DFT results

| Compound | Symmetry | System | Method | Remark | Surface energy [J/m²] |
|---|---|---|---|---|---|
| Rh<sub>2</sub>Ge<sub>3</sub>Te<sub>3</sub> | #148 | (10-11) surface plane | r²SCAN+rVV10 | may be polar | 0.9 |
| AuAgPt<sub>4</sub> | #8 | (001) surface plane | r2SCAN | - | 1.1 |
| Fe<sub>2</sub>La<sub>3</sub>Sb<sub>6</sub> | #67 | (021) surface plane | r2SCAN | - | 0.8 |
| Ag<sub>20</sub>Ge<sub>10</sub>OS<sub>20</sub> | #2 | (1-10) surface plane | r2SCAN | - | 0.3 |
| Mg3B2N4 | P42/nnm | (110) surface | r2SCAN | may be polar | 1.0 |
| ScNi4Ge2 | P42/mnm | (110) surface, no spin | r2SCAN | - | 1.8 |
| LaNiSb | P63/mmc | (10-13) surface, no spin | r2SCAN | - | 1.0 |
| ordered WTe<sub>0.25</sub>S<sub>1.75</sub> | #160 | (11-20) surface plane | r²SCAN+D4 | - | 1.5 |